Simulation summary

CuCo₂Ca₂O₅ (Amm2, no. 38), +2% (001) biaxial strain / PET-OMat-S (machine-learned potential) / volume: 12.7 Å³ per atom